Within PBEsol on r2SCAN geometries, substitutional Nb on the Ru site in amorphous Ru37Ta37N26 (mean value over the sites sampled) (remark: not checked against measurements; a learned potential made the glass; only 1 site gave a value; sites were chosen for an easy hop of the host's atom) is found to have an attractive interaction energy with a neighbouring Ru vacancy (negative if repulsive) of -0.18 eV.